{"compound": "TlSrFe2Cl8", "space_group": "C2/m", "method": "DFT-r2SCAN", "θ_CW [K]": 14}